Computed values

* fcc Rh Σ7 (321)[1̄11] symmetrical tilt boundary containing Mo, solute concentration at the boundary of 1 atom/0.81 nm²: DFT (PBEsol) (remark: the same calculation in r2SCAN missed its lab check) solute binding energy at the most stable site relative to a substitutional site in bulk Rh, negative if bound -0.02 eV
* Si at the Rh(111)/TiN(111) coincidence interface with N-terminated TiN, one solute per 1.00 nm² of interface, lattice-matched at 16:13 surface cells with a 13.9° twist, mismatch strain of -0.4% and -0.4% taken up by TiN: DFT (PBEsol) (remark: not checked against measurements; an idealized interface, with no sites tried inside the TiN) solute binding energy at the most stable site relative to a substitutional site in bulk Rh, negative if bound -0.20 eV